Computed values

VCo6Ge (P4/mmm), (001) in-plane biaxial strain of -1%; PBEsol; calculated electronic band gap 0.00 eV
NiPtCu6 (P4/mmm); HSEsol; N(E) within ~0.2 eV of EF 0.265 states/eV per atom
C10H7Cl2NO3S (P-1); LDA (remark: doubtful: it includes the strain energy of another functional's geometry); heat of formation -0.32 eV/atom
Hf2ZrCo3 (P4/mmm); N12 (remark: doubtful); net magnetic moment μ 0.22 μB per atom
NaCaCoH6 (F-43m); MACE-MPA-0 (machine-learned potential); polycrystalline longitudinal elastic wave velocity vl 6.558 km s⁻¹; polycrystalline transverse sound velocity 3.780 km s⁻¹; Debye temperature (elastic) 590.2 K
Cu7Ag (Fm-3m); BEEF-vdW; ν (Hill average) 0.319; polycrystalline longitudinal elastic wave velocity vl 4.452 km s⁻¹; polycrystalline transverse sound velocity 2.294 km s⁻¹; Debye temperature (elastic) 324.0 K
scandium(III) sulfide (Fddd), +1.6% [001] uniaxial strain, lateral dimensions fixed; r²SCAN; calculated electronic band gap 1.38 eV; vs experiment: unstrained Sc2S3 (Fddd): band gap = 2.8 eV
L12 AgCu3 (Pm-3m); RPA@r²SCAN (remark: doubtful: it includes the strain energy of another functional's geometry); heat of formation 0.08 eV/atom
Ti3NbMn4 (Pmmm), +2.25% shear, axes [010] and [100]; PBEsol; N(E) within ~0.2 eV of EF 0.913 states/eV per atom; strain energy 1.072 meV per atom; σ_shear 1.264 GPa
TiPt3Au2 (Cmmm); HISS; N(E) within ~0.2 eV of EF 0.331 states/eV per atom
Pd2Cu3In2 (C2/m), same cell size and shape as Pd2Au3In2; PBEsol; N(E) within ~0.2 eV of EF 0.331 states/eV per atom; Hill shear modulus 13.66 GPa; E_VRH 37.79 GPa; ν (Hill average) 0.384; polycrystalline longitudinal elastic wave velocity vl 2.877 km s⁻¹; polycrystalline transverse sound velocity 1.250 km s⁻¹
VOBr3 (Aem2); MS1 (remark: doubtful); electron effective mass m* 3.35 m_0
Cs2CeBr6 (P-3m1); PET-OMat-S (machine-learned potential); minimum optical phonon frequency ω_min at the Γ point (imaginary modes negative) 11.90 1/cm
Cd2Sn3O8 (C2/m); r²SCAN; cell volume per atom 13.7 A^3/atom
ScAgIn2 (Fm-3m); MACE-MPA-0 (machine-learned potential); cell volume per atom 21.5 A^3/atom
dinickel germanide (P6_3/mmc), [11-20] axis strained uniaxially by -1.6%; r²SCAN; lattice constant c 5.038 Å; mass per unit volume 9.161 g/cm^3; mean distance to the closest neighbouring atom 2.365 Å; minimum distance from Ge to its nearest neighbors 2.288 Å; longest center-to-vertex distance in the Ge coordination polyhedron 2.681 Å; average lateral strain 0.685 %; vs experiment: unstrained Ni2Ge (NiAs type, P63/mmc): a = 3.95, c = 5.04 Å
GdCoPb5 (P4/mmm); PBEsol; compression modulus 60 GPa
CaIrPb2 (Cmcm), (001) in-plane biaxial strain of -2%; SG4; N(E) within ~0.2 eV of EF 0.511 states/eV per atom
CrRu2ZnCd (Pmmn); r²SCAN (remark: doubtful: it includes the strain energy of another functional's geometry); heat of formation 0.14 eV/atom
BaCa3Rh6Cu2 (R3m); MACE-MPA-0 (machine-learned potential); heat of formation -0.29 eV/atom
LaNi2In (P6_3/mmc); r²SCAN; N(E) within ~0.2 eV of EF 0.677 states/eV per atom; relative energy vs. the Pmma polymorph 55.36 meV per atom
Cs4Ca4AsPSb2 (Aem2), at 4.5 GPa; r²SCAN; a 10.07 Å; unit-cell parameter b 10.08 Å; lattice constant c 16.20 Å; mass per unit volume 4.208 g/cm^3; mean distance to the closest neighbouring atom 3.104 Å; minimum distance from Cs to its nearest neighbors 3.516 Å
ordered Ta0.1Nb0.9 (P4/mmm), (001) in-plane biaxial strain of +2%; rMS-RPBEl (remark: doubtful: the k-mesh, or the interpolation on it, may be too coarse); N(E) within ~0.2 eV of EF 1.604 states/eV per atom
ordered GeSe0.25Te0.75 (Pmc2_1); GLLB-SC; direction-averaged hole mass mh (harmonic mean) 0.156 m_0
Li4SiGeS6 (P1); PET-OMat-S (machine-learned potential); Hill shear modulus 16.97 GPa; E_VRH 43.63 GPa; ν (Hill average) 0.285; polycrystalline longitudinal elastic wave velocity vl 5.079 km s⁻¹; polycrystalline transverse sound velocity 2.784 km s⁻¹; Debye temperature (elastic) 338.9 K
K2YBiS4 (P2/m); HSE06; cell volume per atom 26.6 A^3/atom
BaIrIn2 (Cmcm), +1% biaxial strain in the (001) plane; MS-B86bl; calculated electronic band gap 0.00 eV
CaTi2O4-type magnesium aluminate, biaxially strained by +3.6% in the (001) plane, cell otherwise fixed; r²SCAN; strain energy 33.23 meV per atom; mean in-plane stress (negative in compression) 16.38 GPa
K3SiBr7 (P4/mbm); LDA; calculated Eg^dir 1.754 eV
Pb3Cd3SeTe5 (Cm); HSE06 (remark: doubtful: the k-points may have missed a band edge, or a crossing of bands); calculated electronic band gap 0.33 eV
CoMoSe4 (P2/c); r²SCAN; minimum optical phonon frequency ω_min at the Γ point (imaginary modes negative) 88.33 1/cm
ScRhPtSn (I-4m2); WC; N(E) within ~0.2 eV of EF 0.447 states/eV per atom; average band velocity magnitude at EF 2.804 10⁵ m/s